Simulation summary

Formula & Symmetry & Theory & Remark & Bulk modulus [GPa] \\
\hline
MgLa2P2 & P4/mbm & PBEsol & - & 73 \\
Ag2InSe2S & Cc & PBEsol & - & 59 \\
orthorhombic Al₂InNP₂ & #44 & HSE06 & - & 105 \\
orthorhombic Ag₃PSe₄ & #31 & PBEsol & - & 48 \\
AlSCl & P3m1 & HSE06+D3 & - & 23 \\
orthorhombic SnWS₃Te & #44 & PET-OMAD-S (machine-learned potential) & - & 26 \\
Cd2Hg2Zn4Se7S & Pm & PET-OMAD-S (machine-learned potential) & - & 57 \\
rhombohedral zinc metastannate & #155 & PBEsol & - & 171 \\
hexagonal Co₆BSi₂ & #189 & SevenNet-0 (machine-learned potential) & doubtful: it relaxed to a cell whose proportions differ from the given one's by over 8% & 233 \\
TaNb2Al9 & C2/m & PET-OMat-S (machine-learned potential) & - & 125 \\
Ca2MgAg3 & P-3m1 & PET-OMAD-S (machine-learned potential) & - & 45 \\
monoclinic Pt₂Sn₂SSe₇ & #8 & rVV10 & - & 42 \\
monoclinic Ag₂ThNa₂Se₄ & #12 & PBEsol & - & 34 \\
monoclinic Si₁₁Ge & #5 & r2SCAN & - & 83 \\
HfSn2SiO8 & Immm & SevenNet-l3i5 (machine-learned potential) & - & 192 \\
trigonal Bi₄In₃AlRb₄H₄ & #156 & MACE-MPA-0 (machine-learned potential) & - & 20 \\
monoclinic Au₂RbK₅Br₄ & #5 & MACE-MPA-0 (machine-learned potential) & - & 14 \\
Cs2SrZn2S4 & C2/m & PET-OMat-S (machine-learned potential) & - & 24 \\
orthorhombic Pd₂GdGe₂ & #69 & r2SCAN & - & 121 \\
tetragonal NbTiSb & #129 & PET-OMat-S (machine-learned potential) & - & 132 \\
LiCaMgSiN3 & C2/m & PBEsol & - & 106 \\
tetragonal Ru₃VSi₂ & #123 & PBEsol & - & 277 \\
tetragonal Al₆Ta & #139 & EAM (force field) & doubtful: it relaxed to a cell whose proportions differ from the given one's by over 8% & 59 \\
Ti4N & Pm-3m & HSE06 & - & 175 \\
monoclinic Be₂Si₂AsP₃ & #6 & r2SCAN & - & 93 \\
tetragonal CoMo₂Ti₃ & #123 & MACE-MPA-0 (machine-learned potential) & - & 148 \\
tetragonal ZnCaBa & #129 & PBEsol & - & 20 \\
monoclinic InPdPt & #12 & PET-OMat-S (machine-learned potential) & - & 148 \\
hexagonal Ga₆Pd₄Ca & #187 & HSE06 & - & 104 \\
orthorhombic InAl₃PAsSb₂ & #38 & PBEsol & - & 60 \\
monoclinic Ni₃Cu₅Pt₆Co₂ & #5 & EAM (force field) & - & 190 \\
orthorhombic Cd₄SSe₃ & #38 & r2SCAN & - & 54 \\